DFT results

a-SiO2, one CH4 molecule, at the bottleneck of one simulation cell, within a ring of 7 Si and 7 O, centered 2.26 Å from the nearest atom of the unperturbed glass, shortest contact H···O 2.13 Å by r2SCAN+rVV10 (remark: a learned potential made the glass) → jump length across the barrier 4.0 angstrom, greatest start-to-end displacement of an atom of the glass matrix in the activated hop 0.2 angstrom, energy barrier for that single jump from its higher-energy side at coarser settings 1.03 eV, saddle-point energy of that single hop relative to its lower-energy endpoint (lower-precision settings) 1.68 eV